Compound  System  Functional  Remark  Segregation energy from its most stable site in bulk Ir (negative if bound) (most stable site) [eV]
S at the grain boundary of a Σ5 (001) twist bicrystal of fcc Ir  solute concentration per unit boundary area: 1.35 nm⁻²  RPBE  the same calculation in r2SCAN missed its lab check  -1.54